Computed values

## Ba6Rh2PBr3 in C2/m
r2SCAN+rVV10 results
energy above the convex hull: 0.0 meV per atom
cohesive energy Ec: 4.10 eV per atom
crystallographic density Dx: 5.13 g/cm^3